{"formula": "amorphous InGaZnO4 of low density (5.53 g/cm³)", "case": "Zn atom (bonded to 4 O; 2.89 Å from the defect) at interstitial H (charge -1; as a hydroxyl; nearest metals Ga at 2.2 Å, Zn at 2.4 Å, In at 2.7 Å, Ga at 2.8 Å and Zn at 2.9 Å)", "xc": "HSE06 on r2SCAN geometries", "remark": "such values missed their lab check; a learned potential made the glass; metals trap two of the electrons, and in HSE06 such forms are almost never as stable as charge +1; includes a lasting rearrangement of the glass", "quadrupole coupling C_Q of ⁶⁷Zn [MHz]": 36.3}